Computed values

optB88-vdW run on BaCaBiBr in R-3m, (10-11) surface, 13.5 Å film finished: ionization energy = 3.86 eV
PBEsol+DMFT run on Ti2CoZn in P4/mmm, No. 123 finished: largest lasting magnetic moment of any d shell in the paramagnetic regime = 0.437 μB, largest instantaneous d-electron local moment = 1.683 μB, mass enhancement factor = 1.484
hybrid DFT (HSE06) run on CaRh2B2 in Fddd, No. 70, (010) facet, d_slab = 4.6 Å finished: computed band gap = 0.00 eV
DFT (r2SCAN) run on CaAuBi2 in P4/nmm, (100) surface, 11.7 Å film finished: surface energy = 0.49 J/m²
MS-PBEl run on La2Co5B4 in Fmmm, Ru substituting for Co (site 1 of 3), 1 in 15 finished: density of states within about 0.4 eV of the Fermi energy = 0.358 states/eV per atom
hybrid DFT (HSE06) run on cadmium metagermanate in C2/c, No. 15, (001) facet, d_slab = 5.3 Å finished: ionization energy = 7.02 eV
vdW-DF-cx run on MgPt2Al in I4/mmm, No. 139, (100) facet, d_slab = 4.1 Å finished: computed band gap = 0.00 eV
DFT-PBEsol run on Zr5S4 in I4/m finished: formation energy = -1.41 eV/atom
MS1 run on Ba2CoMoO6 in Fm-3m, W substituting for Mo, 1 in 4 finished: density of states within about 0.4 eV of the Fermi energy = 0.156 states/eV per atom, spin polarisation of the electronic states near the Fermi level = 80.16 %, net spin magnetization integrated over the cell = 4 μB, largest single-site spin moment (m_max) = 1.319 μB
MS1 run on In4P3Sb in Pmm2, Fe substituting for In (next to 2 P and 2 Sb), 1 in 16 (remark: doubtful: it includes the strain energy of another functional's geometry) finished: substitutional energy = 1.01 eV
AM05+U+SOC run on CuBS2 in I-42d, Ni substituting for Cu, 1 in 8 finished: net spin magnetization integrated over the cell = 0.997 μB, largest single-site spin moment (m_max) = 0.902 μB, max. abs. orbital moment on a single atom = 0.238 μB
HSE12s run on Y6GaAs2, (10-10) thin film, thickness t ≈ 14 Å (ordered-cell indices) finished: computed band gap = 0.00 eV